DFT results

PtAg2 intermetallic [P-3m1, no. 164], (10-11) facet, 9.2 Å slab
functional: LDA
remark: doubtful
density of states within about 0.2 eV of the Fermi energy: 0.424 states/eV per atom

hafnium zinc carbide Hf2ZnC, (10-10) surface slab, ~8 Å thick, indexed on the ordered crystal's axes, outermost Zn replaced by Pb
functional: PBEsol
remark: doubtful
density of states within about 0.2 eV of the Fermi energy: 0.525 states/eV per atom

magnesium indium nitride Mg2InN, (11-20) surface slab, ~8 Å thick, indexed on the ordered crystal's axes, outermost In replaced by Tl
functional: HSE06
remark: doubtful
density of states within about 0.2 eV of the Fermi energy: 0.192 states/eV per atom

MnCu3Al4 intermetallic [P4/mmm, no. 123], (110) facet, 10.3 Å slab
functional: PBEsol
remark: doubtful
density of states within about 0.2 eV of the Fermi energy: 0.349 states/eV per atom

yttrium tantalum nitride YTaN2 [P6_3/mmc, no. 194]
functional: r²SCAN
density of states within about 0.2 eV of the Fermi energy: 0.023 states/eV per atom

NiTe [R3m]
functional: LDA
density of states within about 0.2 eV of the Fermi energy: 0.677 states/eV per atom
average v_F: 4.844 10⁵ m/s

TbHg intermetallic [Pm-3m, no. 221], (110) facet, 5.2 Å slab
functional: PBEsol
remark: doubtful
density of states within about 0.2 eV of the Fermi energy: 4.470 states/eV per atom

chromium iron antimonide CrFe3Sb4 [P-3m1, no. 164], (10-10) facet, 3.4 Å slab
functional: PBEsol+SOC
density of states within about 0.2 eV of the Fermi energy: 0.872 states/eV per atom
largest local magnetic moment (spin contribution): 3.475 μB
max. abs. orbital moment on a single atom: 0.093 μB

MoRh intermetallic [P4/mmm, no. 123], (110) facet, 9.6 Å slab
functional: r²SCAN
density of states within about 0.2 eV of the Fermi energy: 0.933 states/eV per atom

lanthanum copper zinc silicide La2CuZnSi2 [P-6m2, no. 187]
functional: r2SCAN+SOC
density of states within about 0.2 eV of the Fermi energy: 0.741 states/eV per atom

In4AlN3P2 [R3m, no. 160]
functional: PBEsol
density of states within about 0.2 eV of the Fermi energy: 0.070 states/eV per atom

uranium chromium nitride U2CrN3 [Immm, no. 71]
functional: PBEsol
density of states within about 0.2 eV of the Fermi energy: 1.249 states/eV per atom
spin polarization near E_F: 28.47 %
largest local magnetic moment (spin contribution): 0.755 μB

magnesium copper aluminum germanide Mg3CuAl3Ge2 [P-62m, no. 189], (10-10) facet, 17.4 Å slab
functional: r2SCAN+D3(BJ)
density of states within about 0.2 eV of the Fermi energy: 0.217 states/eV per atom

nickel tin selenide Ni6SnSe2 [I4mm, no. 107], (100) facet, 7.3 Å slab
functional: SOGGA
density of states within about 0.2 eV of the Fermi energy: 0.819 states/eV per atom

ZrNbMn2 [P4/mmm], (110) surface, 6.5 Å film
functional: LDA
density of states within about 0.2 eV of the Fermi energy: 1.172 states/eV per atom
spin polarization near E_F: -42.38 %
largest local magnetic moment (spin contribution): 1.815 μB

Y3Sc2 [C2/c], (001) surface, 12.4 Å film
functional: N12
density of states within about 0.2 eV of the Fermi energy: 2.049 states/eV per atom

Y4RuPt3 intermetallic [P4/mmm, no. 123], (110) facet, 4.8 Å slab
functional: r2SCAN+SOC
density of states within about 0.2 eV of the Fermi energy: 0.647 states/eV per atom

Ta11Nb intermetallic [Cmmm, no. 65], (010) facet, 7.0 Å slab
functional: rev-vdW-DF2
density of states within about 0.2 eV of the Fermi energy: 1.397 states/eV per atom

ZnAl intermetallic [P4/nmm, no. 129], (100) facet, 12.7 Å slab
functional: HSE06
density of states within about 0.2 eV of the Fermi energy: 0.296 states/eV per atom

CaGa4 intermetallic [C2/m, no. 12]
functional: vdW-DF-C09
density of states within about 0.2 eV of the Fermi energy: 0.173 states/eV per atom

Au4CuGa intermetallic [Cmmm, no. 65]
functional: AM05
density of states within about 0.2 eV of the Fermi energy: 0.296 states/eV per atom

LaIrAl intermetallic [P-62m, no. 189]
functional: TM
density of states within about 0.2 eV of the Fermi energy: 0.737 states/eV per atom

Ba4PtAg2 [C2/m]
functional: PBEsol
density of states within about 0.2 eV of the Fermi energy: 0.595 states/eV per atom
G_H: 11.74 GPa
Young's modulus E in the Hill approximation: 30.07 GPa
ν_VRH: 0.281
polycrystalline P-wave velocity: 2.513 km s⁻¹
transverse sound velocity v_t of the polycrystalline aggregate: 1.388 km s⁻¹

Ga2AlNAs2 [Cm, no. 8]
functional: mBEEF
density of states within about 0.2 eV of the Fermi energy: 0.018 states/eV per atom

BaPdZn2 intermetallic [Cmcm, no. 63], (001) facet, 11.3 Å slab
functional: LDA
density of states within about 0.2 eV of the Fermi energy: 0.484 states/eV per atom

tungsten titanium oxide WTiO4 [I4_1md, no. 109], (110) facet, 7.1 Å slab
functional: r²SCAN
density of states within about 0.2 eV of the Fermi energy: 0.295 states/eV per atom

scandium cobalt germanide ScCoGe [P-62m, no. 189], (10-10) facet, 22.0 Å slab
functional: HSE06
density of states within about 0.2 eV of the Fermi energy: 0.356 states/eV per atom

NbPt6Ni2 intermetallic, (100) surface slab, ~11 Å thick, indexed on the ordered crystal's axes, outermost Pt replaced by Pd
functional: HSE06
density of states within about 0.2 eV of the Fermi energy: 0.578 states/eV per atom

Mg2Zn2Al [P4/mbm], (100) surface, 16.5 Å film
functional: LDA
density of states within about 0.2 eV of the Fermi energy: 0.433 states/eV per atom

Hf3TiP4, (11-20) film, about 7 Å thick, with Sb for the outermost P
functional: PBEsol
density of states within about 0.2 eV of the Fermi energy: 0.672 states/eV per atom

Hf2ZrC2N [P-3m1, no. 164], (10-10) facet, 8.4 Å slab
functional: r2SCAN+SOC
density of states within about 0.2 eV of the Fermi energy: 0.519 states/eV per atom

TaCo2Ni intermetallic [I-4m2, no. 119]
functional: HSE06
density of states within about 0.2 eV of the Fermi energy: 0.303 states/eV per atom
spin polarization near E_F: -17.94 %
largest local magnetic moment (spin contribution): 1.780 μB